{"compound": "CuS2", "space_group": "R-3m", "system": "neutral Cu vacancy, 24-atom cell", "method": "HSE06 hybrid DFT", "density of electronic states g(E) within roughly 0.4 eV on either side of the Fermi level [states/eV per atom]": 0.346}
{"compound": "BaGaAlTe4", "space_group": "P4/nbm", "system": "(100) surface, 8.4 Å film", "method": "r2SCAN meta-GGA", "γ_surf [J m-2]": 0.22}
{"compound": "Zr2RuZn", "space_group": "P4/mmm", "method": "DFT (PBEsol)", "density of electronic states g(E) within roughly 0.2 eV on either side of the Fermi level [states/eV per atom]": 0.503, "Hill-averaged shear modulus G_H [GPa]": 55.64, "E_Hill [GPa]": 148.5, "c11 [GPa]": 235.8, "c12 [GPa]": 113.6, "c13 [GPa]": 118.8}
{"compound": "L12 VPd3", "system": "Pb substitutional on vanadium, x_Pb = 25%", "method": "HSE06 hybrid DFT", "remark": "not the ground state", "density of electronic states g(E) within roughly 0.4 eV on either side of the Fermi level [states/eV per atom]": 0.477, "spin polarisation in the vicinity of the Fermi level [%]": 40.59, "total spin magnetic moment of the cell [μB]": 5.892, "maximum spin magnetic moment on a single atom [μB]": 2.091}